Computed values

G0W0@HSE06 with spin-orbit coupling predicts that Hf3Se4 (Pnnm) (start: HSE06) has a margin of the class by G0W0 of 0.22 eV, an inversion energy by G0W0 (negative if inverted) of -0.83 eV and a lasting inversion energy by G0W0 of -0.22 eV. G0W0@HSE06 with spin-orbit coupling predicts that InSn2Sb (R3m) (start: HSE06) has a margin of the class by G0W0 of 0.09 eV, an inversion energy by G0W0 (negative if inverted) of -0.29 eV and a lasting inversion energy by G0W0 of -0.09 eV. G0W0@HSE06 with spin-orbit coupling gives InBiSe2 (R-3m) (start: HSE06) a margin of the class by G0W0 of 0.65 eV and an inversion energy by G0W0 (negative if inverted) of 0.65 eV. G0W0@HSE06 with spin-orbit coupling gives NiScAs (Pnma) (start: HSE06) a margin of the class by G0W0 of 0.94 eV, an inversion energy by G0W0 (negative if inverted) of -1.48 eV and a lasting inversion energy by G0W0 of -0.94 eV. G0W0's levels and their symmetry (from r2SCAN, with HSE06's spin-orbit coupling) predicts that HfRu2Ge (Fm-3m) (start: r²SCAN) has a margin of the class by G0W0 of 0.28 eV and an inversion energy by G0W0 (negative if inverted) of 0.28 eV. G0W0@HSE06 with spin-orbit coupling gives Sn3Ca9O (P4/mmm) (start: HSE06) a margin of the class by G0W0 of 0.64 eV and an inversion energy by G0W0 (negative if inverted) of 0.64 eV. G0W0@HSE06 with spin-orbit coupling gives KTlHg2Te4 (I-42m) (start: HSE06) a margin of the class by G0W0 of 0.24 eV. G0W0@HSE06 with spin-orbit coupling gives BiHgLi (Pnma) (start: HSE06) a margin of the class by G0W0 of 0.52 eV, an inversion energy by G0W0 (negative if inverted) of -0.52 eV and a lasting inversion energy by G0W0 of -0.52 eV. G0W0@HSE06 with spin-orbit coupling predicts that HgGa2SnAs4 (I-4) (start: HSE06) has a margin of the class by G0W0 of 0.15 eV and an inversion energy by G0W0 (negative if inverted) of 0.15 eV. G0W0@HSE06 with spin-orbit coupling gives BiTl2Li4Sb (P6_3/mmc) (start: HSE06) a margin of the class by G0W0 of 0.42 eV, an inversion energy by G0W0 (negative if inverted) of -0.42 eV and a lasting inversion energy by G0W0 of -0.42 eV. G0W0@HSE06 with spin-orbit coupling gives CaSn3Se4 (Pm-3m) (start: HSE06) a margin of the class by G0W0 of 0.09 eV. G0W0@HSE06 with spin-orbit coupling gives Sn2Ba (P-3m1) (start: HSE06) a margin of the class by G0W0 of 0.90 eV, an inversion energy by G0W0 (negative if inverted) of -1.55 eV and a lasting inversion energy by G0W0 of -0.90 eV. G0W0@HSE06 with spin-orbit coupling predicts that Sn2MgAs2 (R-3m) (start: HSE06) has a margin of the class by G0W0 of 0.18 eV, an inversion energy by G0W0 (negative if inverted) of -0.18 eV and a lasting inversion energy by G0W0 of -0.18 eV. G0W0's levels and their symmetry (from r2SCAN, with HSE06's spin-orbit coupling) gives SnPbS2 (R-3m) (start: r²SCAN) a margin of the class by G0W0 of 0.02 eV and an inversion energy by G0W0 (negative if inverted) of 0.02 eV. G0W0@HSE06 with spin-orbit coupling predicts that Bi2Cd2AgNa3O (Immm) (start: HSE06) has a margin of the class by G0W0 of 0.95 eV, an inversion energy by G0W0 (negative if inverted) of -0.97 eV and a lasting inversion energy by G0W0 of -0.95 eV. G0W0@HSE06 with spin-orbit coupling gives InCdNaSb2 (P2/m) (start: HSE06) a margin of the class by G0W0 of 0.49 eV, an inversion energy by G0W0 (negative if inverted) of 0.49 eV and a lasting inversion energy by G0W0 of 0.49 eV. G0W0@HSE06 with spin-orbit coupling gives SrAs3 (C2/m) (start: HSE06) a margin of the class by G0W0 of 0.12 eV, an inversion energy by G0W0 (negative if inverted) of -0.12 eV and a lasting inversion energy by G0W0 of -0.12 eV. G0W0@HSE06 with spin-orbit coupling predicts that BiAs (C2/m) (start: HSE06) has a margin of the class by G0W0 of 0.67 eV, an inversion energy by G0W0 (negative if inverted) of -0.80 eV and a lasting inversion energy by G0W0 of -0.67 eV. G0W0@HSE06 with spin-orbit coupling gives Bi2InCdRb (P2_1/m) (start: HSE06) a margin of the class by G0W0 of 0.14 eV, an inversion energy by G0W0 (negative if inverted) of -0.14 eV and a lasting inversion energy by G0W0 of -0.14 eV. G0W0@HSE06 with spin-orbit coupling predicts that Bi2InCdBa (R-3m) (start: HSE06) has a margin of the class by G0W0 of 0.41 eV, an inversion energy by G0W0 (negative if inverted) of -0.63 eV and a lasting inversion energy by G0W0 of -0.41 eV. G0W0@HSE06 with spin-orbit coupling predicts that Sn2Pb2CaBa (R-3m) (start: HSE06) has a margin of the class by G0W0 of 0.53 eV, an inversion energy by G0W0 (negative if inverted) of -1.20 eV and a lasting inversion energy by G0W0 of -0.53 eV. G0W0@HSE06 with spin-orbit coupling gives Ga6CdGeAs8 (F-43m) (start: HSE06) a margin of the class by G0W0 of 0.34 eV, an inversion energy by G0W0 (negative if inverted) of -0.42 eV and a lasting inversion energy by G0W0 of -0.34 eV. G0W0@HSE06 with spin-orbit coupling gives HgSb2 (I4_122) (start: HSE06) a margin of the class by G0W0 of 0.09 eV, an inversion energy by G0W0 (negative if inverted) of -0.51 eV and a lasting inversion energy by G0W0 of -0.09 eV. G0W0@HSE06 with spin-orbit coupling predicts that La2GeS (P4/mmm) (start: HSE06) has a margin of the class by G0W0 of 0.18 eV, an inversion energy by G0W0 (negative if inverted) of -4.38 eV and a lasting inversion energy by G0W0 of 0.00 eV.